First-principles data

* trigonal CsCdCoH6 (space group P312), at 3 GPa: vdW-DF3-opt1 (remark: doubtful) harmonic mean of the directional hole effective masses 8.305 m_0
* alpha-cesium lead iodide: r2SCAN meta-GGA harmonic mean of the directional hole effective masses 0.155 m_0
* triclinic Au3Cu3P2S8 (space group P1): PBEsol+D3 (remark: doubtful) harmonic mean of the directional hole effective masses 1.251 m_0
* triclinic C32H30O8S2 (space group P-1), at 1.5 GPa: PBEsol+D3(BJ) harmonic mean of the directional hole effective masses 5.403 m_0
* C18H8N4O2 (space group C2/m), at 0.5 GPa: rVV10 harmonic mean of the directional hole effective masses 1.799 m_0
* cubic Sr2CoNbO6 (space group Fm-3m): LDA (VWN) (remark: doubtful) harmonic mean of the directional hole effective masses 2.942 m_0
* rhombohedral Rb2KAg3Sb2 (space group R-3m), +1% biaxial strain in the (10-10) plane: DFT (PBEsol) (remark: doubtful) harmonic mean of the directional hole effective masses 0.687 m_0
* zinc-blende beryllium telluride, -0.8% biaxial strain in the (111) plane: DFT-LDA harmonic mean of the directional hole effective masses 0.281 m_0
* orthorhombic TaVO5 (space group Pmc21), +3% biaxial strain in the (001) plane: DFT-LDA (remark: doubtful) harmonic mean of the directional hole effective masses 5.604 m_0
* trigonal La3Y2LuO9 (space group P3m1), -1.5% biaxial strain in the (10-10) plane: DFT (PBEsol) (remark: doubtful) harmonic mean of the directional hole effective masses 3.628 m_0
* orthorhombic chlorine (space group Cmce), +0.75% uniaxial strain along [100]: rev-vdW-DF2 harmonic mean of the directional hole effective masses 3.515 m_0, energy relative to the unstrained structure -0.015 meV per atom, uniaxial stress (+ tensile, − compressive) 0.114 GPa
* LaH2Br (space group R-3m), on the lattice of LaH2I: rev-vdW-DF2 harmonic mean of the directional hole effective masses 0.637 m_0, elastic tensor component C11 86.37 GPa, elastic tensor component C12 20.19 GPa, elastic tensor component C13 -2.01 GPa, elastic tensor component C33 -1.93 GPa
* C6H4BrNO3 (space group P21/c), at 1 GPa: optB88-vdW harmonic mean of the directional hole effective masses 1.455 m_0
* cubic LiLuNiGe (space group F-43m): LAK harmonic mean of the directional hole effective masses 0.256 m_0
* monoclinic C13H11Br2N2Sb (space group Cm), +1.6% biaxial strain in the (001) plane: DFT (PBEsol) (remark: doubtful) harmonic mean of the directional hole effective masses 8.761 m_0
* C6H17BiN2O5 (space group P-1): r2SCAN meta-GGA (remark: doubtful) harmonic mean of the directional hole effective masses 7.100 m_0
* trigonal Ba3As2S8 (space group P-3m1), +1.5% biaxial strain in the (0001) plane: DFT-LDA harmonic mean of the directional hole effective masses 0.818 m_0, median energy of optical transitions 5.560 eV
* Ge2H4O2SSe (space group Pc), at 1 GPa: r2SCAN+D3(BJ) harmonic mean of the directional hole effective masses 1.014 m_0
* C9H4Cl3IO (space group P-1): rVV10 harmonic mean of the directional hole effective masses 2.500 m_0
* trigonal Ga2SiGeO6 (space group P31m): mBEEF harmonic mean of the directional hole effective masses 1.034 m_0
* C10H6O6 (space group C2/c), at 3 GPa: rVV10 (remark: doubtful) harmonic mean of the directional hole effective masses 2.000 m_0
* monoclinic Si8H19AlCl2N2 (space group P21): HSE06+D3 (remark: doubtful) harmonic mean of the directional hole effective masses 2.759 m_0
* orthorhombic H3GaNF3 (space group Aem2): WC (remark: doubtful) harmonic mean of the directional hole effective masses 4.164 m_0
* Mg3In2O6 (space group R3m): AM05 (remark: doubtful) harmonic mean of the directional hole effective masses 2.539 m_0
* Zn5SeTe4 (space group Cm), +3% uniaxial strain along [001], other dimensions held: DFT (PBEsol) harmonic mean of the directional hole effective masses 0.178 m_0, energy relative to the unstrained structure 6.674 meV per atom, uniaxial stress (+ tensile, − compressive) 2.750 GPa
* orthorhombic PbAu2SiSe4 (space group I222): MS0 harmonic mean of the directional hole effective masses 0.810 m_0
* tetragonal SrCuSeF (space group P4/nmm): DFT (PBEsol) (remark: doubtful) harmonic mean of the directional hole effective masses 0.603 m_0
* trigonal Cd3Hg2Zn3S8 (space group P3m1): r2SCAN meta-GGA harmonic mean of the directional hole effective masses 0.402 m_0
* monoclinic C2H2N6O4 (space group P21/c), at 4 GPa: rVV10 (remark: doubtful: two programs disagree under rVV10) harmonic mean of the directional hole effective masses 4.925 m_0
* trigonal PbHgZn2Se4 (space group P3m1): r2SCAN meta-GGA harmonic mean of the directional hole effective masses 0.671 m_0
* hemusite (Cu6SnMoS8), +5.4% shear strain between [110] and [001]: DFT (PBEsol) harmonic mean of the directional hole effective masses 0.421 m_0, energy relative to the unstrained structure 5.503 meV per atom, shear stress σs 1.699 GPa
* triclinic C6H2B2Cl2Se4 (space group P-1), -3% biaxial strain in the (001) plane, other dimensions held: rVV10 (remark: doubtful) harmonic mean of the directional hole effective masses 1.927 m_0